Within rev-vdW-DF2, monolayer H-WTe2 on a polar monolayer of α-In2Se3 (2×2 on √3×√3 cells, rotated by 30°, the polar layer strained to fit, as the polar layer's dipole switches from away from H-WTe2 to toward it) (remark: not checked against measurements; rough, as the gap is nearly or fully closed; sensitive to the choice of valence shells) is found to have an area-normalised change in total energy of 2.05 meV Å⁻².
Within r2SCAN+rVV10, monolayer boron phosphide on a polar monolayer of α-In2Se3-type Ga2S3 (2×2 on √3×√3 cells, rotated by 30°, the polar layer strained to fit, as the polar layer's dipole switches from away from boron phosphide to toward it) (remark: not checked against measurements) is found to have an area-normalised change in total energy of 0.69 meV Å⁻², a change in the electrostatic potential step ΔV (vacuum above minus vacuum below) of 2.853 V and a change in the mean electrostatic potential at boron phosphide's atoms relative to the polar layer's of 1.345 V.
a vertical heterostructure of one WSe2 monolayer on one polar α-In2Se3-type Ga2Se3 monolayer (2×2/√3×√3 supercell rotated by 30°, polar layer strained to match, change as the dipole flips from pointing away from WSe2 to pointing toward it) was studied in optB86b-vdW (remark: not checked against measurements; sensitive to the choice of valence shells), where its area-normalised change in total energy equals 1.08 meV Å⁻².